## a-HfO2–Al3Ru interface
r2SCAN with HSE06 band edges results
remark: a learned potential made the glass; doubtful
hole injection barrier: 4.503 eV

## a-HfO2–largely disordered Al interface, with 7 interfacial O atoms per nm²
r2SCAN with HSE06 band edges results
remark: a learned potential made the glass; doubtful
hole injection barrier: 4.508 eV